{"compound": "BeY₃CrS₇", "space_group": "#173", "method": "GGA-PBEsol", "remark": "not the ground state", "maximum local spin moment [μB]": 2.667}
{"compound": "PrAlH₆", "space_group": "#166", "system": "(112̄0) slab, 12.6 Å film", "method": "r²SCAN", "maximum local spin moment [μB]": 1.844}
{"compound": "InNbO₃", "system": "neutral In-site vacancy (V_In) in a sheet, 30-atom cell", "method": "r²SCAN", "remark": "doubtful: differences from other cells or methods may come from unequal k-meshes, smearings or other settings", "maximum local spin moment [μB]": 0.165}
{"compound": "Mn2ZrWO8", "space_group": "Cmmm", "method": "optB88-vdW", "remark": "not the ground state", "maximum local spin moment [μB]": 3.561}
{"compound": "HCuTlSeO5", "space_group": "P21/m", "method": "BEEF-vdW", "remark": "not the ground state", "maximum local spin moment [μB]": 0.618}
{"compound": "natrochalcite-type NaH₃Co₂Mo₂O₁₀", "method": "r2SCAN+rVV10", "maximum local spin moment [μB]": 2.652}
{"compound": "CrHfCN", "space_group": "#156", "method": "HSE", "maximum local spin moment [μB]": 2.698}
{"compound": "orthorhombic CuGeO3", "space_group": "Pmma", "method": "r2SCAN+rVV10", "maximum local spin moment [μB]": 0.688}